Task: estimate the HSE06 result for Zn substituting for Cu (next to 8 Cu) in β1-Cu3Al (space group Fm-3m) (4.17% Zn).
Answer: density of states within about 0.4 eV of the Fermi level 0.230 states/eV per atom

Task: estimate the PBEsol result for Pb at the Sr position (10-fold site) in RuSrO₃ (space group C222₁, no. 20) (1 of 8 replaced).
Answer: density of states within about 0.4 eV of the Fermi level 0.600 states/eV per atom

Task: estimate the r2SCAN result for Ta at the Ca position (11-fold site) in AuCa₂Ge₂ (space group C2/m, no. 12) (1 of 12 replaced).
Answer: density of states within about 0.4 eV of the Fermi level 0.273 states/eV per atom

Task: estimate the rev-vdW-DF2 result for the neutral Mo vacancy in MoWZr₂C₄ (space group P2/m, no. 10) (32-atom supercell).
Answer: density of states within about 0.4 eV of the Fermi level 0.325 states/eV per atom

Q: What does rMS-RPBEl give for Li at the Si position (next to 4 Si and 4 Zr) in ZrSi₂ (space group C2/c, no. 15) (1 of 20 replaced)?
A: The density of states within about 0.4 eV of the Fermi level is 0.234 states/eV per atom.

Q: What does r2SCAN give for the neutral Ba vacancy in Ga₄ZnBa₂Ge₃ (space group P4̄m2, no. 115) (30-atom supercell)?
A: The density of states within about 0.4 eV of the Fermi level is 0.299 states/eV per atom.

Q: What does BEEF-vdW give for Ag at the Cu position (site 3 of 3) in Cu₃Sr₅ (space group Fmmm, no. 69) (1 of 12 replaced)?
A: The density of states within about 0.4 eV of the Fermi level is 0.713 states/eV per atom.

Task: estimate the PBEsol result for the neutral Y vacancy (next to 3 Si and 3 Te) in Y₆Si₂AsTe₃ (space group P1̄, no. 2) (36-atom supercell).
Answer: density of states within about 0.4 eV of the Fermi level 0.306 states/eV per atom

Task: estimate the r²SCAN-L result for Ti at the Sc position in Sc₂C (space group P3̄m1, no. 164) (1 of 18 replaced).
Answer: density of states within about 0.4 eV of the Fermi level 0.830 states/eV per atom

Q: What does PBEsol give for AuPtSr₂N (space group P4/mmm, no. 123)?
A: The density of states within about 0.4 eV of the Fermi level is 0.428 states/eV per atom.

Task: estimate the HSE12 result for a neutral Au vacancy in Zr2AuC (space group P21/m) (32-atom cell).
Answer: density of states within about 0.4 eV of the Fermi level 0.370 states/eV per atom

Task: estimate the BEEF-vdW result for Au₄AgMgCa (space group I4̄m2, no. 119).
Answer: density of states within about 0.4 eV of the Fermi level 0.309 states/eV per atom and energy of mixing from CaMgAg5 and CaMgAu5 in the I-4m2 structure -43.83 meV/atom

Q: What does r2SCAN give for a neutral C interstitial defect in Nb₃HfCa₄N₈ (space group R3̄m, no. 166) (32-atom supercell)?
A: The density of states within about 0.4 eV of the Fermi level is 0.219 states/eV per atom.

Task: estimate the PBEsol result for In at the Zn position (8-fold site) in SnZn₃Ca₄ (space group R3̄m, no. 166) (1 of 12 replaced).
Answer: density of states within about 0.4 eV of the Fermi level 0.560 states/eV per atom

Task: estimate the HSE12 result for fcc NpH₂ (remark: not the ground state).
Answer: density of states within about 0.4 eV of the Fermi level 0.322 states/eV per atom, spin polarisation near the Fermi level 56.49 % and largest spin moment on one atom 2.793 μB

Task: estimate the HSE06 result for the neutral In vacancy in SnIn₃ (space group Pm3̄m, no. 221) (32-atom supercell) (remark: doubtful).
Answer: density of states within about 0.4 eV of the Fermi level 0.473 states/eV per atom

Q: What does rVV10 give for W₂Ta₂SSe₇ (space group P3m1, no. 156)?
A: The density of states within about 0.4 eV of the Fermi level is 0.386 states/eV per atom.

Q: What does optB86b-vdW give for Ta at the Ru position in Al₃Ru₂ (space group I4/mmm, no. 139) (1 of 10 replaced)?
A: The density of states within about 0.4 eV of the Fermi level is 0.296 states/eV per atom.

Task: estimate the PBEsol result for InZnZr₂ (space group P4/mmm, no. 123).
Answer: density of states within about 0.4 eV of the Fermi level 0.801 states/eV per atom

Q: What does r²SCAN+SOC give for BiCuYb (space group Cmc2₁, no. 36)?
A: The density of states within about 0.4 eV of the Fermi level is 3.304 states/eV per atom.

Q: What does HSE06 give for Mo₃NbSe₄Te₄ (space group P3m1, no. 156)?
A: The density of states within about 0.4 eV of the Fermi level is 0.257 states/eV per atom.

Task: estimate the HSE03 result for neutral Rh on the Ir site in RhIrNb₂ (space group P4/mmm, no. 123) (32-atom supercell).
Answer: density of states within about 0.4 eV of the Fermi level 0.712 states/eV per atom

Task: estimate the TASK result for the neutral H vacancy in fcc VH₂ (24-atom supercell).
Answer: density of states within about 0.4 eV of the Fermi level 0.461 states/eV per atom

Task: estimate the PBEsol result for Y at the Zr position in CuPd₉Zr₂ (space group P4/mmm, no. 123) (1 of 4 replaced).
Answer: density of states within about 0.4 eV of the Fermi level 0.709 states/eV per atom